gaseous AlH(NMe2)2⁻, doublet, anion of: bis(dimethylamido)hydridoaluminium / ωB97X-D3(BJ) (remark: the ion is at best metastable) / Hirshfeld partial charge on aluminum: 0.07 e / Hirshfeld atomic charge of the terminal H on the Al centre: -0.23 e / Hirshfeld charge per dimethylamido ligand: -0.41 e / spin population (Hirshfeld) of the aluminum atom: 0.73 / Hirshfeld spin population ρ_spin of the single-atom H substituent on the central Al: 0.06 / Hirshfeld (stockholder) spin population of each dimethylamido moiety: 0.10
gaseous Al(iPr)Cl⁻, singlet, anion of: chloro(isopropyl)aluminium / ωB97X-D3(BJ) / Hirshfeld partial charge on aluminum: -0.14 e / isopropyl Hirshfeld charge: -0.45 e / Hirshfeld partial charge on chlorine: -0.40 e
gaseous AlMe3(NH3), name: amminetrimethylaluminium / ωB97X-D3(BJ) / Hirshfeld partial charge on aluminum: 0.43 e / Hirshfeld charge on each CH3 ligand: -0.25 e / net Hirshfeld charge on coordinated NH₃: 0.31 e
gaseous Al(NH2)⁺, doublet, cation of: amidoaluminium / ωB97X-D3(BJ) / Hirshfeld partial charge on aluminum: 1.00 e / Hirshfeld charge of the amido ligand: 0.00 e / spin population (Hirshfeld) of the aluminum atom: 0.88 / Hirshfeld spin density on the amido ligand: 0.12
gaseous AlHMe2⁻, doublet, anion of: hydridodimethylaluminium (DMAH) / ωB97X-D3(BJ) (remark: the ion is at best metastable) / Hirshfeld partial charge on aluminum: -0.03 e / Hirshfeld atomic charge of the terminal H on the Al centre: -0.24 e / Hirshfeld charge on each CH3 ligand: -0.36 e / spin population (Hirshfeld) of the aluminum atom: 0.79 / Hirshfeld spin population ρ_spin of the single-atom H substituent on the central Al: 0.04 / Hirshfeld spin on each CH₃ ligand: 0.08
gaseous AlFCl⁺, singlet, cation of: chlorofluoroaluminium / ωB97X-D3(BJ) / Hirshfeld partial charge on aluminum: 1.16 e / Hirshfeld partial charge on fluorine: -0.20 e / Hirshfeld partial charge on chlorine: 0.04 e
gaseous Al(EtCp)Me, name: (ethylcyclopentadienyl)(methyl)aluminium / ωB97X-D3(BJ) / Hirshfeld partial charge on aluminum: 0.27 e / Hirshfeld partial charge on the C5H4Et ligand: -0.07 e / Hirshfeld partial charge on the methyl (Me) ligand: -0.20 e / spin population (Hirshfeld) of the aluminum atom: 0.68 / Hirshfeld spin population on the ethylcyclopentadienyl ligand: 0.15 / integrated Hirshfeld spin density on the methyl group: 0.17
gaseous AlF3(py), name: trifluoro(pyridine)aluminium / ωB97X-D3(BJ) / Hirshfeld partial charge on aluminum: 0.57 e / Hirshfeld charge on each F atom: -0.33 e / Hirshfeld charge on the pyridine ligand: 0.40 e
gaseous AlCl2(NMe2)⁻, doublet, anion of: dichloro(dimethylamido)aluminium / ωB97X-D3(BJ) / Hirshfeld partial charge on aluminum: 0.13 e / Hirshfeld charge on each Cl atom: -0.36 e / partial charge of the N(CH₃)₂ ligand by Hirshfeld partitioning: -0.41 e / spin population (Hirshfeld) of the aluminum atom: 0.74 / Hirshfeld Nα − Nβ for each Cl atom: 0.08 / NMe2 Hirshfeld spin population: 0.11
gaseous AlMe(NMe2)⁺, singlet, cation of: (dimethylamido)(methyl)aluminium / ωB97X-D3(BJ) / Hirshfeld partial charge on aluminum: 0.92 e / Hirshfeld partial charge on the methyl (Me) ligand: 0.03 e / partial charge of the N(CH₃)₂ ligand by Hirshfeld partitioning: 0.05 e
gaseous AlH2(NEt2), name: (diethylamido)dihydridoaluminium / ωB97X-D3(BJ) / Hirshfeld partial charge on aluminum: 0.48 e / Hirshfeld partial charge of each terminal H ligand at the Al center: -0.17 e / Hirshfeld charge of the diethylamido group: -0.15 e
gaseous AlMe(OMe), name: methoxo(methyl)aluminium / ωB97X-D3(BJ) / Hirshfeld partial charge on aluminum: 0.43 e / Hirshfeld partial charge on the methyl (Me) ligand: -0.17 e / Hirshfeld charge on the methoxy ligand: -0.26 e / spin population (Hirshfeld) of the aluminum atom: 0.77 / integrated Hirshfeld spin density on the methyl group: 0.15 / Hirshfeld spin population on the methoxy ligand: 0.08
gaseous AlMe(OH), name: hydroxo(methyl)aluminium / ωB97X-D3(BJ) / Hirshfeld partial charge on aluminum: 0.41 e / Hirshfeld partial charge on the methyl (Me) ligand: -0.16 e / Hirshfeld charge on the OH ligand: -0.25 e / spin population (Hirshfeld) of the aluminum atom: 0.78 / integrated Hirshfeld spin density on the methyl group: 0.15 / OH ligand Hirshfeld spin population: 0.08
gaseous Al(C5Me5)Me2⁻, doublet, rearranged, anion of: dimethyl(pentamethylcyclopentadienyl)aluminium / ωB97X-D3(BJ) (remark: the ion is at best metastable) / Hirshfeld partial charge on aluminum: 0.20 e / spin population (Hirshfeld) of the aluminum atom: 0.64
gaseous AlCl, name: aluminium monochloride / ωB97X-D3(BJ) / Hirshfeld partial charge on aluminum: 0.26 e / Hirshfeld partial charge on chlorine: -0.26 e
gaseous AlCl3(NMe3)⁻, doublet, in loosely held pieces, anion of: trichloro(trimethylamine)aluminium / ωB97X-D3(BJ) / Hirshfeld partial charge on aluminum: 0.39 e / lowest Cl Hirshfeld atomic charge: -0.35 e / maximum Hirshfeld atomic charge q_max(Cl): -0.32 e / spin population (Hirshfeld) of the aluminum atom: 0.01 / Hirshfeld Nα − Nβ for each Cl atom: 0.00